Compound & Space group & System & Theory & Result & observed \\
\hline
Hf3Ru3BiAsP & P-6 & at 5 GPa & RPBE & density of states within about 0.2 eV of the Fermi level 0.439 states/eV per atom & - \\
PbO & Cmce, orthorhombic & - & HSE06@PBE & calculated band gap 2.56 eV & PbO (phase not stated): band gap 2.0 eV \\